Ba2SrV2O8 (R-3m) by DFT-r2SCAN → lattice constant a 5.747 Å, lattice constant c 21.06 Å
orthorhombic PtSi (Pnma), Mo substituting for Pt, 1 in 16 by DFT-r2SCAN → lattice constant a 5.603 Å, lattice constant b 3.559 Å, lattice constant c 6.034 Å, mean distance from the doped site to its 10 nearest neighbours 2.675 Å, change in volume per atom -0.235 %
In4Al3P4As3 (Cm), Si substituting for As (site 2 of 3), 1 in 9 by DFT-r2SCAN → lattice constant a 7.089 Å, lattice constant b 4.092 Å, lattice constant c 23.71 Å, mean distance from the doped site to its 4 nearest neighbours 2.514 Å, change in volume per atom -0.123 %
CuTeSe (P213) by DFT-r2SCAN → lattice constant a 6.396 Å, density 6.856 g/cm³, mean distance to the nearest neighbour 2.571 Å, shortest distance between two atoms 2.546 Å